| crystal | symmetry | functional | remark | formation energy [eV/atom] | measured |
|---|---|---|---|---|---|
| Li2SnSe3 | Imm2 | HSE | - | -0.9 | - |
| yttrium silver platinum phosphide (Y2AgPt5P2) | #107 | PET-MAD-S 1.6 (machine-learned potential) | - | -0.9 | - |
| Zr2Co3Al | R-3m | MS-B86bl | - | -0.4 | - |
| rubidium indium bismuth iodide (RbIn2BiI6) | #146 | vdW-DF3-opt2 | - | -0.9 | - |
| K2AgRhH6 | P-3m1 | r²SCAN | - | -0.3 | - |
| titanium cobalt nitride (Ti2CoN) | #63 | GGA-PBEsol | - | -1.1 | - |
| Li2SiSSe2 | Imm2 | MS0 | - | -1.0 | - |
| In2GaAl2Sb5 | R3m | GGA-PBEsol | - | -0.1 | - |
| Nb4Ir4Ga2BiSb | I-4 | r2SCAN+rVV10 | - | -0.6 | - |
| VZn2Ga | P4/mmm | HSE | - | -0.2 | - |
| lithium cadmium gallium sulfide (LiCd2GaS4) | #121 | r2SCAN+D4 | - | -1.1 | - |
| MoNb2CN2 | #139 | r²SCAN | - | -0.7 | - |
| Li2NbSbO6 | R-3 | SevenNet-0 (machine-learned potential) | - | -2.1 | - |
| In3BP3As | Cm | GGA-PBEsol | - | 0.0 | - |
| chalcopyrite CdSnAs2 | - | GGA-PBEsol | doubtful: two programs disagree under PBEsol | -0.1 | formation enthalpy -60.7 kJ/mol |
| Hf2SnSiO8 | #119 | r²SCAN | - | -3.0 | - |
| intermetallic V3IrPt2 | #12 | rVV10 | doubtful: it includes the strain energy of another functional's geometry | -0.5 | - |
| Ta5MoCN5 | P3m1 | GGA-PBEsol | - | -1.0 | - |
| Sr3OTe2 | #164 | TM | - | -1.9 | - |
| Ba2Y2Ag2SeS5 | #8 | GGA-PBEsol | - | -1.7 | - |
| Cd3ZnSe3Te | #6 | PET-MAD-S 1.6 (machine-learned potential) | - | -0.7 | - |
| zinc germanide (ZnGe) | #12 | r²SCAN | doubtful: it relaxed to a cell whose proportions differ from the given one's by over 8% | 0.2 | - |
| intermetallic MgGa2 | #191 | r2SCAN-L | - | -0.1 | MgGa2 (phase not stated): formation enthalpy -27.72 kJ/mol (derived from measured fusion and liquid mixing enthalpies, fusion and mixing calorimetry) |
| barium gold silicide (BaAu2Si2) | #139 | optPBE-vdW | - | -0.4 | - |
| Rb2TlInBr4 | P2/m | r2SCAN+rVV10+SOC | - | -1.5 | - |
| tantalum iridium silicide (TaIrSi) | #216 | AM05 | - | -0.7 | - |
| intermetallic YGa3Al2 | #164 | r2SCAN-L | - | -0.3 | - |
| CaMg2Y3Te3Se3 | #8 | MACE-MPA-0 (machine-learned potential) | - | -1.4 | - |
| Cd2ZnSSe2 | #156 | MACE-MPA-0 (machine-learned potential) | - | -0.7 | - |
| niobium tantalum vanadium carbide (NbTa2VC2) | #6 | PET-OMAD-S (machine-learned potential) | - | -0.6 | - |
| lanthanum yttrium niobium oxide (LaYNb2O8) | #82 | SevenNet-0+D3(BJ) (machine-learned potential) | - | -3.2 | - |
| palladium boride (PdB4) | #166 | r²SCAN | - | 0.1 | - |